With r2SCAN+rVV10, we obtain for aniline inhibitor adsorbed on uncovered Pt(111) (coverage 0.94 per nm², intact) a shortest C-Pt bond length between adsorbate and surface of 2.13 Å, a maximum change in C–C bond length upon adsorption of 0.097 Å and a largest C-N bond length change, adsorbed minus free molecule of -0.038 Å.